With LDA, we obtain for Ru3Ir3Co (space group Cm) (120° magnetic spiral) (remark: doubtful) an E − E(parallel-spin start) of 46.79 meV per Co atom.
Calculations on SnHgSe2 (space group P3m1) with r²SCAN+rVV10 yield a ΔH_f of -0.19 eV per atom.